Calculated properties

We ran WC on Li5Zn [P-62m] (remark: doubtful: it includes the strain energy of another functional's geometry) and found that its ΔE_mix vs. P63/mmc Li and P63/mmc Zn is -53.52 meV atom⁻¹.